Calculated properties

formula & case & method & length of the F–B bond [Å] & height along the surface normal, measured from the adsorbate-free slab's topmost heavy atom [Å] \\
\hline
Si(100)-(2×1), with one NH2 and one H on each dimer, and every NH2 on the same side of the row & F atom (bonded to B; one of 3 alike) of intact adsorbed BF3, coverage 0.85 per nm² & r2SCAN+rVV10 & 1.39 & -0.4 \\